First-principles data

adsorbed Al(CH3)3I → adsorbed Al(CH3)3 + adsorbed I on η2-CuAl(001) with Al/Cu termination, lattice axes labelled so that b < c < a by RPBE//rev-vdW-DF2 (remark: only an estimate, as no saddle converged) => activation barrier from the adsorbed reactant 0.40 eV
ferroelectric Pca2_1 HfO2(111) film sandwiched between Co(0001) electrodes under short-circuit conditions, 6 cation planes thick, hcp Co strained to fit the film, abrupt single-domain model, polarization counted from cubic fluorite, at the interface that the polarization points away from by r2SCAN+rVV10 (remark: not checked against measurements; an electrode reconstructed) => distance from the film's outermost cations to the electrode's first plane 2.79 Å, buckling of the electrode's first plane 0.44 Å, Bader charge of the nearer half of the electrode 1.54 e/nm², mean magnetic moment in the electrode's first plane 1.80 μB, mean Bader charge of the film's outermost O -1.28 e, greatest height of the film's O beyond its outermost cations 1.27 Å
otherwise clean InSb(110), reaction PH3(g) + CH3* → PH2* + CH4(g) (exchange with a surface group; the molecule's H atom bonds to the surface group's C atom, and the rest of the molecule stays on the surface) at a surface In atom, a neighbouring Sb bears H, 1.80 nm² cell by HSE06-D3(BJ)//r2SCAN+rVV10 (remark: not checked against measurements) => activation barrier (from the adsorbed state) 1.17 eV, transition-state energy (relative to the separated reactants) 0.34 eV, reverse barrier (from the adsorbed products) 1.38 eV
InGaZnO4 (amorphous, surface OH: 6.9 nm⁻²), band of the O-H stretch of hydrogen-bonded OH bonded to Ga and In (one mode per cell) at the reacting site after the step O-H* + HfCl4 → O-HfCl3* + HCl, slab model with a cell area of 1.2 nm² by r2SCAN+rVV10 (remark: not checked against measurements; one small patch, and a learned potential made the glass; the product may have lower forms) => infrared intensity (per cell, field normal to the surface) 16 km/mol
α-cristobalite SiO2(101) with 4.9 single silanols per nm², band of the Hf-O stretch of OH bonded to Hf (one mode per cell) at the reacting site after the step Hf-O-H* + ZnEt2 → Hf-O-ZnEt* + C2H6 (earlier: HfCl4 binds at O-H and loses Cl as HCl, then H2O replaces the grafted group's Cl with OH, releasing HCl (three times)), 1.6 nm² cell by r2SCAN+rVV10 (remark: the product may have lower forms) => mean length of the stretching bonds 1.985 Å, Cartesian force constant between the bond's two atoms (along the bond) 17.5 eV/Å²
Ta5N6 (P63/mcm), point defect Cd_N by DFT-r2SCAN (remark: not checked against measurements; the ideal crystal is unstable in this method) => solution energy (against bulk Cd and N2) 5.33 eV
surface-fluorinated bixbyite In2O3(111) (F coverage: 3.4 atoms/nm²), ligand transfer F* + Ga(NMe2)3 → NMe2* + GaF(NMe2)2, which hands NMe2 to a top In atom (originally bonded to 3 O and 3 F), in-plane supercell area: 1.78 nm2 by RPBE//r2SCAN+rVV10 (remark: not checked against measurements) => reaction energy (from the separated reactants to the separated products, in the surface's lowest form found) 0.41 eV
F-terminated m-HfO2(-111) (18.3 F nm⁻²), ligand transfer F* + TiCl4 → Cl* + TiFCl3, which hands Cl to a top Hf atom (originally bonded to 5 F and 3 O; already with 2 Cl in place of as many F; already 2.8 Å from its original site), in-plane supercell area: 1.31 nm2 by HSE06-D3(BJ)//r2SCAN+rVV10 (remark: not checked against measurements; the starting surface has a lower form; the surface is metastable, as it has a lower form) => reaction energy (from the separated reactants to the separated products) 0.18 eV, reaction energy (from the separated reactants to the adsorbed products, before desorption) 0.33 eV, reaction energy (from the separated reactants to the separated products, in the surface's lowest form found) -0.10 eV
O elimination from adsorbed MoO2 to adsorbed MoO on Si-terminated Mo3Si(110) already carrying 11.8 O/nm², periodic surface cell of 1.35 square nanometres by harmonic transition-state theory on r2SCAN+rVV10//rev-vdW-DF2 (remark: the same calculation in rev-vdW-DF2 missed its lab check on clean surfaces' barriers; the surface itself rearranges; the layer rearranges into a higher form than its reference, and a lower one may exist; the layer has a lower arrangement that the search missed) => log10 of the forward rate constant in s⁻¹ (200 °C) -1.4, log10 of the forward rate constant in s⁻¹ (300 °C) 1.1, log10 of the forward rate constant in s⁻¹ (400 °C) 2.8
interstitial O atom close to the interface between SiO2 and 4H-SiC(11-20), 1.7 Å into amorphous SiO2 from interface 1, bonded to 1 O + 1 Si at charge 0 and to 2 Si at charge -2 by TASK (remark: one site in one model; shallow levels aren't counted; its rebonding leaves an atom further out short of a bond; its depth differs with its charge) => stable charge with the Fermi level at the VBM of 4H-SiC -1 e, stable charge with the Fermi level at the CBM of 4H-SiC -2 e
decomposition of surface-bound CHCHC to surface-bound CHC and CH on silicon-terminated Mo5Si3(110) by RPBE//rev-vdW-DF2 => activation barrier from the adsorbed reactant 0.83 eV
O vacancy near the a-Al2O3/SnO(001) interface, 7.6 Å into the SnO from interface 1, total charge 0, reaction: the O vacancy + H2 → 2 H on its cations by RPBE (remark: one path at one site in one model; not checked against measurements) => forward barrier 0.23 eV, reverse barrier 0.85 eV, reaction energy (final less initial state) -0.62 eV
monoclinic zirconium(IV) oxide (P21/c), point defect W_i by DFT-r2SCAN => Bader charge of the W atom (defect charge -1) 0.87 e, Bader charge of the W atom (defect charge -2) 0.61 e
In-Ga-Zn oxide (amorphous, 2:3:1 metal atomic ratio), Ga atom (bonded to 5 O; to 6 O without the defect; 2.70 Å from the defect) at interstitial H (charge -1; as a hydroxyl; nearest metals Ga at 2.4 Å, Ga at 2.5 Å, In at 2.6 Å, Ga at 2.7 Å and In at 2.9 Å) by DFT-r2SCAN (remark: not checked against measurements; a learned potential made the glass; it may ionize in a larger cell; metals trap two of the electrons, and in HSE06 such forms are almost never as stable as charge +1; without the cell's charged background, about 0.2 eV higher per unit of positive charge; with the core hole its sign may differ) => initial-state Ga 1s binding-energy shift (relative to its element's mean in the defect-free film) 0.11 eV, initial-state Ga 1s binding-energy shift (relative to the same atom without the defect) 0.26 eV
the gas-phase insertion WBr5 + SiF2 → W(SiBrF2)Br4 by r2SCAN-D4//ωB97X-D3(BJ) (remark: the same calculation in ωB97M-V missed its lab check on transition metals' reaction enthalpies; strong spin-orbit coupling is left out; an atom bridges the metal and another atom in the product) => reaction enthalpy at 298 K -163.4 kJ/mol
*Ni(C2H5)Cl → *Ni(C2H4)Cl + *H over Ni(111) by r2SCAN+rVV10//rev-vdW-DF2 (remark: the same calculation in rev-vdW-DF2 missed its lab check) => activation barrier from the adsorbed reactant 0.69 eV